At the detailed balance with unit sticking on rev-vdW-DF2 level, adsorbed CH₃ on Al-terminated θ-CuAl₂(001) (remark: this method missed its lab check on binding energies) shows a log10 of the thermal desorption rate constant k_des in s⁻¹ at 200 °C of -7.6, a log10 of the thermal desorption rate constant k_des in s⁻¹ at 300 °C of -3.6 and a log10 of the thermal desorption rate constant k_des in s⁻¹ at 400 °C of -0.8.
At the r²SCAN level, a Zn atom (bonded to 4 O at 1.95 to 2.08 Å) in amorphous In-Ga-Zn-O (In:Ga:Zn = 1:1:2) (quenched sample no. 6, free of defects) (remark: such values missed their lab check; a learned potential made the glass) shows a ⁶⁷Zn quadrupolar coupling constant C_Q of 17.2 MHz and an asymmetry ηQ of the quadrupole coupling tensor of 0.88.
At the BEEF-vdW on rev-vdW-DF2 geometries level, an ordered monolayer of the silanetriol C8H20O3Si (O-H* + R-Si(OH)3 → O-Si(OH)2R* + H2O, R = octyl) on 4H-SiC(0001), with one OH on each top Si atom (3.49 molecules/nm², 2 per cell) (remark: this kind of calculation missed its lab check; on the hexagonally stacked one of this polytype's two terraces; such changes were mostly too negative; the silanes aren't cross-linked) shows a WF shift vs. uncoated substrate (flat-band vacuum-level step) of 0.48 eV.
At the transition-state theory on ωB97M-V//r2SCAN+rVV10 level, the reaction [C5H13O2Si]* + Ru(tmm)(CO)3 → [C5H13O2Si]Ru(tmm)(CO)2* + CO (Ru(tmm)(CO)3 = tricarbonyl(trimethylenemethane)ruthenium) at a full inhibitor layer of trimethoxy(propyl)silane (bound by Si(nPr)(OMe)3 + H* → SiC5H13O2* + CH4O; 2.3 per nm²), less one molecule per cell, on hydroxylated m-ZrO₂(-111) with 4.5 bridging OH/nm² (supercell area 1.33 nm², p_gas = 10 Pa) (remark: not checked against measurements; from a constrained structure, not a true saddle; the final products' energy is unknown; with estimated vibrations) shows a log10(r_net / s⁻¹) per site at 150 °C, competing reactions neglected of -28.9, a log10(r_net / s⁻¹) per site at 250 °C, competing reactions neglected of -22.4 and a log10(r_net / s⁻¹) per site at 350 °C, competing reactions neglected of -18.7.
According to HSE06, substitutional Rh on the Al site in α-Al₂O₃ (total spin moment of 1 μB in the +1 charge state and 0 μB in the 0 charge state) (remark: such barriers missed their lab check, and real ones can be far lower) has a classical hole capture barrier at charge 0 from the configuration coordinate diagram of 0.13 eV and a Marcus barrier for hole capture in charge state 0 of 0.11 eV.
At the GGA-PBEsol level, diffusion of interstitial Mg in α-quartz SiO₂ (path: the lowest for long-range travel along one line, charge +2) (remark: not checked against measurements) shows an activation energy for migration of 0.11 eV, a volume of migration, defined as +∂Em/∂p of 1.3 Å3, a slope of migration energy vs. tensile biaxial strain in the (001) plane of 9 meV/%, a minimum strain derivative of the migration barrier over orientations, uniaxial stress along [100] (tensile strain positive) of -10 meV/% and an upper limit over orientations of the slope of hopping barrier versus tensile strain, uniaxial loading along [100] of 15 meV/%.
According to rev-vdW-DF2, SiH₂CH₂CHCH₂(a) → CH₂CHCH₂(a) + SiH₂(a), CoSi₂(110), Co/Si termination (remark: not checked against measurements) has a reaction energy E_rxn, non-interacting separate adsorbates of 0.41 eV.
According to r2SCAN+rVV10, initially clean rutile TiO₂(110) with 7.8 adsorbed HCl molecules per nm² (periodic surface cell, 1.15 nm² in area) (remark: a rebuilt layer, which a real surface needn't reach; sensitive to the slab's thickness) has a shift of the vacuum level from the unmodified surface, relative to the potential deep in the slab of 1.32 eV.
At the HSE06 on r2SCAN+rVV10 geometries level, wurtzite AlN with Ca on 12.5% of the cation sites and Si on 12.5% of the cation sites (stress-free, one quasi-random Al36Ca6Si6N48 cell, uniform polarization reversal through the layered hexagonal structure) shows a computed band gap Eg (at the transition state) of 3.60 eV.
At the CCSD(T)//ωB97X-D3(BJ) level, gaseous SeH(OEt) (name: ethoxohydridoselenium) (remark: not checked against measurements; the ion is at best metastable) shows a first adiabatic ionization energy of 8.61 eV.
According to r²SCAN, a Ga atom (neighbours O at 1.83, 1.84 and 1.85 Å; H at 1.52 Å; nearest metal Ga at 2.97 Å; 1.52 Å from the defect) at an O vacancy holding one H (charge -1; as H on metal; the missing O was bonded to 1 In, 2 Ga and 1 Zn; nearest metals Zn at 1.6 Å, In at 2.0 Å, Ga at 2.3 Å, In at 3.2 Å and Ga at 3.4 Å) in reduced-density amorphous InGaZnO₄ (ρ = 5.24 g cm⁻³) (remark: such values missed their lab check; a learned potential made the glass; it may ionize in a larger cell; metals trap two of the electrons, and in HSE06 such forms are almost never as stable as charge +1) has a ⁷¹Ga quadrupole coupling constant (C_Q) of -21.6 MHz and an asymmetry ηQ of the quadrupole coupling tensor of 0.56.
At the HSE06 ΔSCF on r2SCAN+rVV10 geometries level, a C atom (in C8H25HfN4; bonded to 3 H and N; C-N 1.44 Å; one of 6 alike) of reacted Hf(NMe2)4 (turned into C8H25HfN4 (with H from the slab, on O)) on (0001) surface of β-Si₃N₄ with OH and NH coverages of 6.0 and 6.0 nm⁻² (adsorption density 0.67 nm⁻²) (remark: its lab check passed, but had no case like this; the surface is metastable, as it has a lower form; other products may be lower) shows a C 1s binding energy (referenced to the vacuum level of the adsorbate-free surface, calibrated to one measured line) of 290.72 eV.
At the rev-vdW-DF2 level, the reaction Rh(CH2CHCH2)3* + O* → Rh(CH2CHCH2)2* + CH2CH(CH2)O* on Rh(211) (remark: this method missed its lab check; a much lower path may exist; only an estimate, as no saddle converged) shows a ΔE‡ from the separately adsorbed reactants of 1.16 eV.
At the r²SCAN level, an In atom (bonded to 6 O; 3.84 Å from the defect) at an O vacancy holding one H (charge +1; as H on metal; the missing O was bonded to 1 In, 1 Ga and 1 Zn; nearest metals Zn at 1.7 Å, In at 2.1 Å, Ga at 2.5 Å, Ga at 3.0 Å and Zn at 3.6 Å) in amorphous In-Ga-Zn-O (In:Ga:Zn = 2:1:1) (remark: such values missed their lab check, which had only other elements; a learned potential made the glass; includes a lasting rearrangement of the glass) shows a ¹¹⁵In quadrupolar coupling constant C_Q of 286 MHz and an asymmetry ηQ of the quadrupole coupling tensor of 0.34.
At the rev-vdW-DF2//r2SCAN+rVV10 level, the etch reaction 1/2 Cr2O3(s) + 3 Hacac(g) → Cr(acac)3(g) + 1.5 H2O(g) of Cr₂O₃ (bulk) in R-3c (remark: only r2SCAN+rVV10 has a lab check's verdict) shows an overall reaction energy, normalized per atom removed of -0.31 eV.
At the transition-state theory on rev-vdW-DF2//r2SCAN+rVV10 level, the reaction Ru(tmm)(CO)3 → C7H5O3Ru* + H* (by C-H scission; Ru(tmm)(CO)3 = tricarbonyl(trimethylenemethane)ruthenium) at a full inhibitor layer of trimethoxy(propyl)silane (bound by Si(nPr)(OMe)3 → SiC6H15O3* + ½ H2; 1.8 per nm²) on clean platinum (111) surface (supercell area 1.67 nm², p_gas = 10 Pa) (remark: not checked against measurements; an unconfirmed saddle; assumes that the H is carried off; with estimated vibrations) shows a log10(r_net / s⁻¹) per site at 150 °C, competing reactions neglected of -16.0, a log10(r_net / s⁻¹) per site at 250 °C, competing reactions neglected of -13.4 and a log10(r_net / s⁻¹) per site at 350 °C, competing reactions neglected of -11.5.
According to HSE06 on r2SCAN geometries, an O atom (bonded to 1 In and 2 Ga; 3.58 Å from the defect) at interstitial H (charge -1; as a hydroxyl; nearest metals Ga at 2.3 Å, Ga at 2.4 Å, In at 2.6 Å, Ga at 2.8 Å and Ga at 3.0 Å) in amorphous In-Ga oxide (In:Ga = 1:5) (remark: such values missed their lab check; a learned potential made the glass; metals trap two of the electrons, and in HSE06 such forms are almost never as stable as charge +1) has a NQCC C_Q for ¹⁷O of 3.84 MHz.
According to r2SCAN+rVV10, germanium and titanium co-doped Hf₀.₅Zr₀.₅O₂, monoclinic P21/c polymorph, 3.12% and 3.12% of cation sites respectively (zero external stress, random alloy modelled by one Hf₁₅Zr₁₅GeTiO₆₄ SQS) (remark: not checked against measurements) has a BH of 185 GPa and a VRH shear modulus of 91 GPa.
At the HSE06-D3(BJ)//r2SCAN+rVV10 with a ωB97M-V cluster correction level, the reaction H* + H* → H2(g) (recombinative desorption) at neighbouring atoms of two dimers in one row (Si-H and Sn-H) on H-covered Si(001)-2×1 (2.36 nm² cell) (remark: r2SCAN+rVV10 missed its lab check on barriers) shows an Ea of 2.08 eV, a backward barrier from the adsorbed products of 0.28 eV and a max(Ej − Ei) over all states i and later states j of the reaction path, including the desorbed state of 2.08 eV.
According to PBE0-D3(BJ)//ωB97X-D3(BJ), the gas-phase ion-pair formation e⁻ + RhCp(SMe2) → Rh(SMe2)⁺ + Cp⁻ + e⁻ (remark: not checked against measurements; a ground state's spin is unsure) has a thermodynamic threshold energy at 0 K of 7.54 eV.
According to r²SCAN, a substitutional nitrogen impurity (N_O) in amorphous In-Ga-Zn-O of composition In:Ga:Zn = 4:2:3 (where the host O had one 1.94 Å bond to Zn and three bonds to In of 2.12, 2.24 and 2.28 Å) (remark: a learned potential made the glass; not checked against measurements, and a related check on crystals missed; the RPA puts such levels lower in energy; one site in one model) has an E_CBM - E(1+/1-) of 0.64 eV.
According to r²SCAN, substitutional N on the O site next to substitutional N on the O site in rutile GeO₂ (charge state +2) has a Bader partial charge q on one oxygen atom lying 2.6 Å from the defect center of -1.30 e, a Bader partial charge q on one oxygen atom lying 2.7 Å from the defect center of -1.29 e, a Bader partial charge q on one germanium atom lying 2.9 Å from the defect center of 2.52 e, an O Bader charge (mean of 3 atoms, 3.2 Å from defect centre) of -1.28 e, a Bader partial charge q on one germanium atom lying 3.2 Å from the defect center of 2.52 e and a Bader partial charge q on one oxygen atom lying 3.5 Å from the defect center of -1.27 e.
According to r²SCAN, a Zn atom (neighbours O at 1.93, 1.97 and 1.99 Å; nearest metal Ga at 2.96 Å; 1.99 Å from the defect) at an O vacancy (charge +1; the missing O was bonded to 2 Ga and 1 Zn; nearest metals Ga at 1.9 Å, Zn at 2.0 Å, Ga at 2.2 Å, Ga at 3.2 Å and Ga at 3.5 Å) in amorphous Ga-Zn mixed oxide with a molar Ga-to-Zn ratio of 2:1 (remark: not checked against measurements; a learned potential made the glass; the isotropic part lacks core polarization; this form is never the stable one in HSE06) has a ⁶⁷Zn isotropic hyperfine parameter A_iso of 40.6 MHz, a ⁶⁷Zn hyperfine principal value (smallest in magnitude) of 35.1 MHz, an intermediate-magnitude ⁶⁷Zn A-tensor principal component of 37.0 MHz and a largest-magnitude ⁶⁷Zn A-tensor principal component of 49.9 MHz.
At the RPBE ΔSCF on r2SCAN+rVV10 geometries level, a surface Ru atom (bonded to 9 Ru, and to C of the adsorbate; 0.1 Å above the adsorbate-free surface's top heavy atom; one of 2 alike) beside reacted GaEt3 (split into C2H5Ga (on Ru) and 2 × C2H5 (on Ru)) on bare Ru(0001) (coverage 0.99 per nm²) (remark: its lab check passed, but had no case like this; other products may be lower) shows a binding energy of the Ru 3d5/2 photoemission line (zero at the Fermi level, calibrated using one measured line) of 279.77 eV and an EB(Ru 3d5/2) − EB(substrate Ru 3d5/2) of -0.22 eV.
According to GGA-PBEsol, perovskite BaTiO3 with 1 Al for Ti and 1 F for O in 8 formula units (lowest arrangement found, stress-free, space group Cm, pseudocubic axes a ≤ b ≤ c) (remark: not checked against measurements) has an a-axis length of 3.947 Å, a unit-cell dimension b of 3.947 Å, a unit cell parameter c of 4.042 Å, a V per formula unit of 62.96 Å3, a mean bridging-anion bond angle between neighbouring octahedra of 174.4 ° and a max(abs(α − 90°), abs(β − 90°), abs(γ − 90°)) of 0.1 °.
At the PBEsol ΔSCF on r2SCAN geometries level, a Hf atom (bonded to 6 O at 1.98 to 2.21 Å; 2.1 Å from the defect's centre; 5.4 Å into the amorphous HfO2 from the electrode's outer plane) at an O vacancy (4.2 Å into the amorphous HfO2 from the electrode's outer plane) in a stack of sandwich of non-crystalline HfO₂ between TiN(001) slabs (oxygen content raised by 5.2 atoms per nm²) (remark: atoms' shifts narrowly missed their lab check; one small model of the interface; the stack has a lower, rebuilt form; includes a wider rearrangement of the stack; the frozen core made Hf's shifts 21% too large in test molecules) shows a ΔEB(Hf 4f) relative to the same atom in the defect-free system of 0.32 eV, an initial-state component of the Hf 4f CLS vs. the same atom in the defect-free cell of 0.33 eV and a final-state relaxation contribution to the Hf 4f BE shift vs. the same atom with no defect of -0.01 eV.
At the r2SCAN+rVV10 level, rock salt Al0.83Sc0.17N with In on 4.17% of the cation sites (stress-free, one quasi-random Al38Sc8In2N48 cell) shows a cell volume per cation of 17.98 Å3.
At the GGA-PBEsol level, tungsten substituted for molybdenum at the (112)[1-10] symmetrical tilt grain boundary in C11b-structured MoSi₂ (one segregated atom for every 0.82 nm² of boundary) (remark: not checked against measurements) shows a Rice-Wang change in cleavage work per impurity atom (negative when embrittling), impurity left in place on cleavage of 0.11 eV.
According to LDA, cation–anion codoped Pca2₁ HfO₂ (Al on 6.25% of cation sites, F on 3.12% of anion sites) (fully relaxed, one Hf₃₀Al₂O₆₂F₂ SQS, uniform shift-across (SA) switching path through Pbcm, O passing through the cation planes) (remark: the same calculation in r2SCAN+rVV10 missed its lab check; real films switch at far lower fields) has an intrinsic coercive field from the maximum slope of the switching path, forward of 16.9 MV/cm and a backward intrinsic coercive field (maximum-slope estimate from the switching path) of 14.2 MV/cm.
According to r²SCAN, an In atom (bonded to 6 O at 2.09 to 2.28 Å) in amorphous In-Ga-Zn-O (In:Ga:Zn = 2:1:2) (quenched sample no. 3, free of defects) (remark: such values missed their lab check, which had only other elements; a learned potential made the glass) has a ¹¹⁵In quadrupolar coupling constant C_Q of -100 MHz and an asymmetry ηQ of the quadrupole coupling tensor of 0.72.
According to optB88-vdW//rev-vdW-DF2, the reaction cyclo[CCHCHCHCH]* → cyclo[CCCHCHCH]* + H* on Si-terminated ZrSi2(021) (axes c < a < b) (remark: not checked against measurements) has a reaction energy E_rxn, non-interacting separate adsorbates of -0.27 eV.
According to HSE06 on r2SCAN geometries, a Ga atom (neighbours O at 1.86, 1.92, 1.95, 1.96 and 2.07 Å; nearest metal Ga at 2.87 Å; 4.39 Å from the defect) at interstitial H (charge 0; as a hydroxyl; nearest metals Ga at 2.1 Å, Ga at 2.4 Å, Ga at 2.6 Å, Ga at 2.9 Å and Ga at 3.4 Å) in Ga₂O₃ in the amorphous phase (remark: not checked against measurements; a learned potential made the glass; this method's Ga and In couplings were 30 to 70% too small in two measured radicals; the isotropic part lacks core polarization; this form is never the stable one in HSE06) has a ⁶⁹Ga isotropic hyperfine coupling constant of 24.6 MHz, a smallest-magnitude principal value of the ⁶⁹Ga hyperfine tensor of 22.9 MHz, a ⁶⁹Ga hyperfine tensor eigenvalue of second-largest magnitude of 24.0 MHz and a largest-magnitude ⁶⁹Ga A-tensor principal component of 26.9 MHz.